Calculated properties

| Crystal | Space group | Method | Result |
|---|---|---|---|
| MgZrPd2Ag2In2 | P-4m2, tetragonal | r²SCAN | average atomic basin volume of magnesium from Bader analysis 6.1 Å3; average atomic basin volume of zirconium from Bader analysis 14.2 Å3; average atomic basin volume of palladium from Bader analysis 22.4 Å3; average atomic basin volume of silver from Bader analysis 21.0 Å3; average atomic basin volume of indium from Bader analysis 19.2 Å3 |
| CdO (cadmium oxide) | I4/m, tetragonal | r²SCAN | d_NN(Cd–O) 2.12 angstrom |
| Li3Ag2Cl6 | C2/m, monoclinic | HSE06 | computed bandgap 0.0 eV |
| La2CoNiC | P4/mmm | r²SCAN | d ln μ/d ln V of the magnetic moment μ 3.00; bulk modulus −V(∂P/∂V) 88.4 GPa |
| Mg8Ag6In | R-3, rhombohedral | r²SCAN | d_NN(Mg–Ag) 2.78 angstrom; d_NN(Ag–In) 2.84 angstrom |
| K2TlPaSe4 | P2/m, monoclinic | r²SCAN+rVV10 | elastic tensor component C44 24.0 GPa; elastic tensor component C55 15.0 GPa; elastic tensor component C66 17.4 GPa; elastic tensor component C15 -1.7 GPa; elastic tensor component C25 6.8 GPa; elastic tensor component C35 -4.0 GPa |
| MgCu3 | P63/mmc, hexagonal | r²SCAN | ρλ along the worst axis 10.7 ×10⁻¹⁶ Ω m² |
| Hf2CoNi6 | C2/m, monoclinic | r²SCAN | magnitude of e²qQ/h at the Co site 3.74 MHz; highest Co NQR frequency 0.769 MHz |